Hf2PdNi3Al2 (space group No. 156), neutral palladium self-interstitial, 32-atom supercell; r2SCAN meta-GGA; greatest distance moved by any host atom: 0.355 Å
CdMg4ZnO6 (space group Cm), neutral Cd interstitial, 36-atom cell; r2SCAN meta-GGA; greatest distance moved by any host atom: 2.091 Å
Mn5Co6Si (space group Immm), neutral O interstitial, 24-atom cell; r2SCAN meta-GGA; greatest distance moved by any host atom: 0.328 Å
scheelite-type scandium vanadate, neutral oxygen vacancy, 24-atom supercell; r2SCAN meta-GGA; greatest distance moved by any host atom: 0.606 Å
LaZrGe (space group No. 129), neutral zirconium-on-lanthanum antisite, 24-atom supercell; r2SCAN meta-GGA; greatest distance moved by any host atom: 0.131 Å
Zr3N2 (space group No. 167), neutral boron interstitial, 30-atom supercell; r2SCAN meta-GGA; greatest distance moved by any host atom: 0.137 Å
Ca3CuRhO6 (space group C2/c), neutral Li interstitial, 44-atom cell; DFT (PBEsol); greatest distance moved by any host atom: 0.296 Å
Sr2Au4ZnGe3 (space group P-4m2), neutral Ge interstitial, 30-atom cell; r2SCAN meta-GGA; greatest distance moved by any host atom: 1.466 Å